Simulation summary

Q: What does DFT (LDA) give for CeOSe (F4̄3m, cubic) (on the lattice of CeOS)?
A: The elastic constant C11 is 216.0 GPa, the elastic constant C12 is 120.9 GPa and the elastic constant C44 is -166.1 GPa.

Q: What does PET-MAD-S 1.6 (machine-learned potential) give for InHfN₂F (P6̄m2, hexagonal)?
A: The elastic constant C11 is 221.4 GPa, the elastic constant C12 is 211.3 GPa, the elastic constant C13 is 30.43 GPa, the elastic constant C33 is 490.0 GPa and the elastic constant C44 is -1616 GPa.